First-principles data

Compound & Space group & Theory & Remark & Magnetic moment [μB/atom] \\
\hline
ThO2 & Pnma & HSE06 & - & 0.00 \\
Rh$_7$Te & P4/nmm & PBE & - & 0.00 \\
Fe$_2$NiPd & I4/mmm & r2SCAN & - & 1.75 \\
VMo3N4 & P63mc & PBE & - & 0.00 \\
La4BiO4Br & C2/c & r2SCAN & - & 0.00 \\
Ru$_2$OsIr & Pmm2 & r2SCAN & - & 0.00 \\
Sc$_3$Al$_2$N$_4$ & P3m1 & r2SCAN & - & 0.00 \\
TlBr (thallium bromide) & I4$_1$md & vdW-DF-cx & - & 0.00 \\
PbBe$_3$O$_4$ & P-62c & r2SCAN & - & 0.00 \\
GdAuBi & P63/mmc & r2SCAN & - & 0.00 \\
LiYP$_2$Se$_6$ & P-31c & HSEsol & - & 0.00 \\
CrFe$_2$Co$_2$B$_5$ & P2$_1$/m & r2SCAN & the magnetic order is undecided & 0.00 \\
RbAgTe & P4/nmm & HSEsol & - & 0.00 \\
SrMnSb2 & Imm2 & r2SCAN+rVV10 & - & 0.00 \\
Ir$_3$PdP & I4/mmm & r2SCAN & - & 0.00 \\
RbSiBO$_4$ & P31c & PBE & - & 0.00 \\
CaYAlO4 & P4/nmm & r2SCAN & - & 0.00 \\
LuCoH$_4$ & Cmcm & r2SCAN & - & 0.00 \\
Lu2TeI2 & R-3m & r2SCAN+rVV10 & - & 0.00 \\
CaNiPd$_3$O$_8$ & R-3m & r2SCAN+U & - & 0.00 \\
Rb$_2$MnF$_5$ & P4/mmm & r2SCAN+U+rVV10 & - & 0.00 \\
Fe$_3$VO$_4$(OH)$_4$ & Cm & r2SCAN+U & - & 0.00 \\
TlCo$_2$SbO$_6$ & Cmcm & r2SCAN & - & 0.00 \\
TeO$_2$ (tellurium dioxide) & Pca2$_1$ & r2SCAN & - & 0.00 \\